First-principles data

At the optB88-vdW level, the point defect Vac_Se× (next to 2 Hf and 1 Ta) in HfSe6SnTa (Cm, #8) (27-atom cell) shows a density of states within about 0.4 eV of the Fermi level of 0.245 states/eV per atom.
According to r2SCAN+D3(BJ), ordered SrTe0.75Se1.25 (P1, #1) (remark: doubtful: it includes the strain energy of another functional's geometry) has an energy of formation of -1.45 eV per atom.
According to AM05, Mn3Se6V (R3, #146) (remark: not the ground state) has a density of states within about 0.4 eV of the Fermi level of 0.870 states/eV per atom, a spin polarisation near the Fermi level of -3.75 % and a largest spin moment on one atom of 3.059 μB.
At the DFT-r2SCAN level, GaMg2N4P (Pmn21, #31) shows a calculated widest gap near the Fermi level of 3.130 eV and a calculated gap between filled and empty levels of 3.130 eV.
According to LAK, the point defect Vac_Li× in Li3O4Ta (I-43m, #217) (32-atom cell) has a net spin moment of the cell of 0.999 μB and a largest spin moment on one atom of 0.144 μB.
At the DFT-PBEsol level, the point defect Vac_P× (9-fold site) in MnPPd (P31m, #157) (27-atom cell, from the pure elements) shows a defect formation energy of 3.79 eV.
At the MS1 level, the (11-20) surface of MnIr3 (P-6m2) (8.0 Å film) shows a density of states within about 0.2 eV of the Fermi level of 1.083 states/eV per atom, a spin polarisation near the Fermi level of 1.73 % and a largest spin moment on one atom of 3.761 μB.
According to DFT-HSE06, the point defect Vac_Hf× in Co3Hf2Si4 (P21/c, #14) (36-atom cell) has a density of states within about 0.4 eV of the Fermi level of 0.311 states/eV per atom.
At the DFT-r2SCAN level, InRh2Zr2 (100) (P4/mbm, #127) (3.7 Å film) shows a density of states within about 0.2 eV of the Fermi level of 0.902 states/eV per atom.
According to DFT-HSE06, AgAuIn (110) (I4mm, #107) (15.2 Å film) (remark: doubtful) has a work function of 4.46 eV.
According to DFT-PBEsol, Ba4Ir2O9 (P-3m1, #164) has a density of states within about 0.4 eV of the Fermi level of 0.510 states/eV per atom, a spin polarisation near the Fermi level of -2.82 % and a largest spin moment on one atom of 0.747 μB.
According to DFT-PBEsol, Sc6Fe3Zn3BC2 (C2/m) has a density of states within about 0.4 eV of the Fermi level of 0.494 states/eV per atom and an energy of mixing from Sc2FeZnC and Sc2FeZnB in the P4/mmm structure of -3.783 meV/atom.
According to DFT-r2SCAN, Al2Ga3InP6 (Pmm2, #25) has a lattice constant a of 3.905 Å, a lattice constant b of 3.910 Å and a lattice constant c of 16.64 Å.
According to DFT-r2SCAN, CdF4Ni (100) (Cmmm, #65) (10.4 Å film) has a largest spin moment on one atom of 1.758 μB.
According to DFT-HSE06, AuBaS3Sc (110) (Cmcm, #63) (3.8 Å film) has a calculated band gap of 2.59 eV.
At the DFT-PBEsol level, a neutral Ga-on-Al antisite (site 3 of 3) in Co6GaAl5 (Cmmm) (36-atom cell) (remark: doubtful: the average over energy may be far from the value at the Fermi level itself, and can even change the other way) shows a density of states within about 0.4 eV of the Fermi level of 0.528 states/eV per atom.